We ran PBE0-D3(BJ)//ωB97X-D3(BJ) on the gas-phase protolysis Pt(CH3)2(cod) + HCl → Pt(CH3)(cod)Cl + CH4 (cod: 1,5-cyclooctadiene) (remark: the same calculation in ωB97M-V missed its lab check on transition metals' reaction enthalpies) and found that its enthalpy change of the reaction at 298 K is -123.7 kJ/mol. When the gas-phase reaction Ir(acac)(CO)2 → Ir(acac)(CO) + CO (acac: acetylacetonate) is calculated with PBE0-D3(BJ) (remark: not checked against measurements), the reaction enthalpy ΔrH at T = 298 K is 302.4 kJ/mol and the reaction entropy change, ΔSr, at 298 K and 1 bar is 164 J/(mol K). When the gas-phase reaction C2H6 → C2H4 + H2 is calculated with optB88-vdW//PBE0-D3(BJ) (remark: not checked against measurements), the reaction enthalpy ΔrH at T = 298 K is 126.4 kJ/mol. When the gas-phase reaction MoO2 → MoO + O is calculated with r2SCAN-D4//PBE0-D3(BJ) (remark: not checked against measurements), the reaction enthalpy ΔrH at T = 298 K is 642.4 kJ/mol. When the gas-phase ligand-exchange reaction Nb(CH3)3Cl2 + SiH2Cl2 → Nb(CH3)2Cl3 + SiH2ClCH3 is calculated with CCSD(T)//ωB97X-D3(BJ) (remark: not checked against measurements), the enthalpy change of the reaction at 298 K is -64.6 kJ/mol. When the gas-phase reaction Nb(OtBu)5 + H2O → Nb(OH)(OtBu)4 + tBuOH is calculated with r2SCAN-D4//PBE0-D3(BJ) (remark: not checked against measurements), the reaction enthalpy ΔHr at T = 298 K is -3.1 kJ/mol. When the gas-phase reaction TaBr5 + H2O → TaBr4(OH) + HBr is calculated with ωB97M-V//PBE0-D3(BJ) (remark: not checked against measurements), the reaction enthalpy ΔHr at T = 298 K is -12.4 kJ/mol, the Gibbs free energy of reaction at 298 K and 1 bar is -16 kJ/mol, the Gibbs free energy of reaction at 500 K and 1 bar is -20 kJ/mol and the Gibbs free energy of reaction at 700 K and 1 bar is -24 kJ/mol. We ran ωB97M-V//PBE0-D3(BJ) on the gas-phase reaction CH3NHCH2CH2N(CH3)CH3 → CH3N(CH3)CH2CH2NCH2 + H2 (remark: not checked against measurements) and found that its reaction enthalpy ΔrH at T = 298 K is 102.6 kJ/mol. We ran PBE0-D3(BJ)//ωB97X-D3(BJ) (ωB97X-V for some structures) on the gas-phase oxidative addition Ru(cymene) + H2O → RuH(cymene)(OH) (cymene: p-cymene) (remark: the same calculation in ωB97M-V missed its lab check on transition metals' reaction enthalpies) and found that its enthalpy change of the reaction at 298 K is -158.5 kJ/mol. We ran ωB97M(2)//PBE0-D3(BJ) on the gas-phase reaction SiMe3(OMe) + HF → SiMe2F(OMe) + CH4 and found that its reaction enthalpy ΔHr at T = 298 K is -160.2 kJ/mol. When the gas-phase reaction Ir(CH2CHCH2)(CO)3 → Ir(CO)3 + CH2CHCH2 is calculated with RPBE//PBE0-D3(BJ) (remark: not checked against measurements), the reaction enthalpy ΔrH at T = 298 K is 197.2 kJ/mol. We ran RPBE//PBE0-D3(BJ) on the gas-phase reaction SiH4 → SiH3 + H (remark: not checked against measurements) and found that its reaction enthalpy ΔrH at T = 298 K is 354.7 kJ/mol. We ran CCSD(T)//PBE0-D3(BJ) on the gas-phase reaction Te(iPr)2 → TeH(iPr) + propene (remark: not checked against measurements) and found that its reaction enthalpy ΔHr at T = 298 K is 91.6 kJ/mol. When the gas-phase reaction SiF3(NMe2) → SiHF3 + MeN=CH2 is calculated with r2SCAN-D4//PBE0-D3(BJ) (remark: not checked against measurements), the reaction enthalpy ΔHr at T = 298 K is 172.7 kJ/mol. We ran CCSD(T)//PBE0-D3(BJ) on the gas-phase reaction RuF5 + NH3 → RuF4(NH2) + HF (remark: not checked against measurements) and found that its reaction enthalpy ΔHr at T = 298 K is -107.9 kJ/mol. When the gas-phase reaction WCl4 + SiH4 → WHCl3 + SiH3Cl is calculated with ωB97M-V//PBE0-D3(BJ) (remark: not checked against measurements), the reaction enthalpy ΔHr at T = 298 K is 15.1 kJ/mol, the Gibbs free energy of reaction at 298 K and 1 bar is 7 kJ/mol, the Gibbs free energy of reaction at 500 K and 1 bar is -1 kJ/mol and the Gibbs free energy of reaction at 700 K and 1 bar is -9 kJ/mol. We ran optB88-vdW//PBE0-D3(BJ) on the gas-phase reaction WCl3 → WCl2 + Cl (remark: a ground state's spin is unsure) and found that its reaction enthalpy ΔrH at T = 298 K is 438.8 kJ/mol. We ran RPBE//PBE0-D3(BJ) on the gas-phase reaction cyclo[C(CH2CH3)CH2CH2CH2CH] → cyclo[C(CH2CH3)CH2CH2CHCH] + H (remark: not checked against measurements) and found that its reaction enthalpy ΔrH at T = 298 K is 317.2 kJ/mol. When the gas-phase reaction Zr(NEt2)4 + H2S → Zr(NEt2)3(SH) + HNEt2 is calculated with ωB97M(2)//PBE0-D3(BJ) (remark: not checked against measurements), the reaction enthalpy ΔHr at T = 298 K is -58.3 kJ/mol. We ran CCSD(T)//ωB97X-D3(BJ) on the gas-phase abstraction SiHCl3 + CH3 → SiHCl2 + CH3Cl and found that its enthalpy change of the reaction at 298 K is 116.1 kJ/mol. We ran PW6B95-D3(BJ)//ωB97X-D3(BJ) on the gas-phase reaction Mo(MeCp)(CO)(NO) + SiH3OH → MoH(OSiH3)(MeCp)(CO)(NO) (second reactant: a molecular model of a lone silanol, in its smallest model; surface modeled: silica) (remark: not checked against measurements) and found that its enthalpy change of the reaction at 298 K is -103.9 kJ/mol. When the gas-phase reaction MoI3 → MoI2 + I is calculated with CCSD(T)//PBE0-D3(BJ) (remark: not checked against measurements), the reaction enthalpy ΔrH at T = 298 K is 252.3 kJ/mol. When the gas-phase reaction CH3C(CH3)NC(CH3)O → CH3C(CH3)NH + CH2CO is calculated with optB88-vdW//PBE0-D3(BJ) (remark: not checked against measurements), the reaction enthalpy ΔrH at T = 298 K is 117.7 kJ/mol. We ran r2SCAN-D4//PBE0-D3(BJ) on the gas-phase reaction SiH3(NsBu2) + HF → SiH3F + HNsBu2 (remark: not checked against measurements) and found that its reaction enthalpy ΔHr at T = 298 K is -89.1 kJ/mol.